Calculated properties

| crystal | symmetry | system | functional | configurational energy relative to the ordered Cmm2 structure containing 60% unlike pairs [meV per atom] |
|---|---|---|---|---|
| orthorhombic ordered Ge$_{0.5}$Si$_{0.5}$ZrO$_{4}$ | Cmmm | 80% unlike-species pairs, Cmm2 ordering | DFT (r2SCAN) | 14.52 |